[r2SCAN] zinc-blende GaAs [F-43m], complex formed by an As vacancy and a Si substitutional on As, charge +2, atom: Ga with 1 Si at 2.33 Å and 2 As at 2.41 Å, 2.3 Å from the defect: Bader charge of Ga (ground state) = 0.38 e, change in the Bader charge of Ga (from the perfect crystal) = -0.29 e
[r2SCAN] β-Ga2O3 [C2/m], oxygen–gallium divacancy, charge -1, on the Ga site with 4 O at 1.84 to 1.87 Å, the Ga site with 4 O at 1.84 to 1.87 Å, the O site with 3 Ga at 1.84 to 1.94 Å and the Ga site with 4 O at 1.84 to 1.87 Å, atom: Ga with 6 O at 1.93 to 2.03 Å, part of the defect: Bader charge of Ga (ground state) = 2.00 e
[r2SCAN on r2SCAN+rVV10 geometries] GaN(0001) with OH (θ = 3/4) and H2O (θ = 1/4) coadsorbed on separate top-layer Ga atoms, surface Ga atom (bonded to O and 3 N; 1.8 Å below the surface's top heavy atom; one of 12 alike) (remark: the slab has an unscreened polarization field; the surface is metastable, as it has a lower form): Bader charge of Ga (ground state) = 1.69 e, Bader charge of Ga (with the core hole, counting its charge) = 2.03 e, range of the initial-state Ga 2p3/2 shifts over the like atoms (highest less lowest) = 0.61 eV
[r2SCAN] InGaZnO4 [P2/m], Sc substitutional on Ga, Ga and Zn ordered in rows, charge 0, atom: Ga with 5 O at 1.87 to 2.18 Å, 3.3 Å from the defect: Bader charge of Ga (ground state) = 1.92 e, change in the Bader charge of Ga (from the perfect crystal) = -0.01 e